First-principles data

Task: estimate the r2SCAN result for La2Cu4AuGa3 (P-4m2).
Answer: unscreened free-electron (Drude) plasma energy 4.29 eV, minimum Drude plasma frequency over polarization directions 3.47 eV, lowest plasmon energy ħω_pl 12.73 eV, plasmonic quality factor −ε1/ε2 at 633 nm 0.62, αs (opaque sample) 35 % and daylight transmittance of a 10 nm film 35 %

Task: estimate the r2SCAN+rVV10 result for LaMg3Sb3 (R-3).
Answer: linear pressure coefficient of Eg -26.0 meV/GPa, calculated change in band gap per unit volumetric strain 1.12 eV, calculated derivative of the smallest direct gap with respect to ln V 0.25 eV and K 43.1 GPa

Task: estimate the r2SCAN result for Sr12MgZn6 (Im-3).
Answer: log-log slope of magnetic moment versus volume -0.62 and K 17.9 GPa

Q: What does r2SCAN give for Cs2K4Cu2O5 (C2/m)?
A: The electron density-of-states effective mass is 16 m_e, the effective density of states in the conduction band at room temperature is 1.6e+21 per cm³, the energy distance to the next-lowest conduction band with the same spin orientation is 1.27 eV, the hole eff. mass is 14 m_e, the density of states effective mass of holes is 16 m_e and the effective DOS Nv (T = 300 K) is 1.7e+21 per cm³.

Q: What does r2SCAN give for Lu3O2F5 (Pnma)?
A: The average volume per atom is 12.2 Å^3/atom.

Q: What does r2SCAN give for LiAcVN3 (Cmcm)?
A: The r2SCAN Eg w/o SOC is 0.74 eV.

Q: What does r2SCAN+rVV10 give for HgZn2Cl6 (C2/c)?
A: The hull distance is 27 meV atom⁻¹, the cohesive energy Ec is 2.53 eV per atom, the D_calc is 4.03 g/cm3 and the E_form (SOC) is -1.201 eV per atom.

Task: estimate the r2SCAN result for LaIrAuSn2 (P4/nmm).
Answer: n(Au 5d) per atom summed over filled states 9.6, occupied Au 5d band centre relative to EF -4.87 eV, n(Sn 5s) per atom summed over filled states 1.4, occupied Sn 5s band centre relative to EF -7.86 eV, n(Sn 5p) per atom summed over filled states 2.8 and occupied Sn 5p band centre relative to EF -3.21 eV

Task: estimate the r2SCAN result for TiCrNi6 (P-6m2).
Answer: absolute value of eQV_zz/h at the chromium nucleus 1.38 MHz and highest NQR transition frequency for Cr 0.691 MHz

Task: estimate the r2SCAN+U result for Ba3ScTi2O8 (P-3m1).
Answer: Ba 5d partial density of states at the Fermi level per eV per Ba atom 0.076, Sc 3d partial density of states at the Fermi level per eV per Sc atom 0.75, Ti 3d partial density of states at the Fermi level per eV per Ti atom 0.96 and O 2p partial density of states at the Fermi level per eV per O atom 0.031

Q: What does r2SCAN give for HfZrTa4 (F-43m)?
A: The interband ε2 at 0.5 eV is 77, the interband ε2 at 0.75 eV is 25, the interband ε2 at 1 eV is 29, the interband ε2 at 1.25 eV is 30, the interband ε2 at 1.5 eV is 26 and the interband ε2 at 2 eV is 24.

Q: What does r2SCAN give for Sc2CuZn (P4/mmm)?
A: The G is 48.0 GPa, the Young's modulus E is 122 GPa, the Poisson ratio is 0.27, the D_calc is 5.13 g/cm3, the K is 88.7 GPa and the universal elastic anisotropy index is 0.66.